Calculated properties

Formula, Symmetry, Case, Functional, E_form [eV]
Ru4Ge3C, R3, "V_Ru^{×} defect (site 1 of 2), 32-atom supercell, referenced to the pure elements", DFT (PBE), 0.83